First-principles data

## WMo (Cmme), at 12 GPa
vdW-DF-cx results
calculated band gap: 0.00 eV

## trigonal In2NCl (No. 156)
DFT-LDA results
remark: doubtful: it includes the strain energy of another functional's geometry
formation energy: -0.31 eV per atom

## monoclinic W3MoS4Se4 (No. 6), +0.75% [010] uniaxial strain
DFT-LDA results
remark: doubtful
electron effective mass: 0.65 electron masses

## orthorhombic calcium lanthanum tantalum oxide Ca2LaTaO6 (No. 25), at 2 GPa
mBJ results
remark: doubtful
electron effective mass: 1.82 electron masses